Calculated properties

Task: estimate the r2SCAN+rVV10 result for KAsS2 [P21/c] (no spin).
Answer: bulk modulus K 14 GPa

Task: estimate the DFT (r2SCAN) result for BaZn2N2 [P-3m1].
Answer: bulk modulus K 109 GPa

Task: estimate the r2SCAN+rVV10 result for Tl2I4O3 [Cm] (no spin).
Answer: bulk modulus K 17 GPa

Task: estimate the r2SCAN+U result for K2NiF5 [P21/c].
Answer: bulk modulus K 42 GPa